Simulation summary

* Ca3CoIn3Sn2 (P-62m), neutral In-on-Ca antisite, 27-atom cell, from the pure elements: r2SCAN formation energy E_f 1.05 eV
* gallium monoxide(100) (Immm), d_slab = 9.8 Å: MACE-MPA-0 (machine-learned potential) surface formation energy 1.00 J/m²
* AsBr2Ca4P (P2/m), Cl atom occupying a Br lattice site (site 2 of 2), on 1 of 8 sublattice sites: r2SCAN a-axis length 7.394 angstrom, unit-cell parameter b 4.268 angstrom, c 7.422 angstrom, average distance from the dopant site to its 6 nearest neighbors 3.162 angstrom, volumetric strain based on volume per atom -0.726 %
* N5Nb4 (I4/m), P atom occupying a N lattice site (4-fold site), doped with 5% phosphorus: PBEsol near-Fermi-level density of states (DOS, window half-width ≈ 0.4 eV) 0.289 states/eV per atom